Simulation summary

a mean-field microkinetic model on r2SCAN+rVV10//rev-vdW-DF2 (worse than guessing on published processes) gives three-step thermal Pt ALD on Pt(111) with Pt(CH3)2(cod) as the precursor, then HI, then H2 as co-reactants (doses: 10 Pa for 2 s then 100 Pa for 10 s then 100 Pa for 10 s, with 5 s purges, cod: 1,5-cyclooctadiene) (remark: this model missed its lab check; the precursor already loosens a ligand as it lands; the model has no sink for the precursor's carbon, so any that stays limits growth) a minimum temperature of the ALD window, scanned from 50 to 400 °C of 275 °C.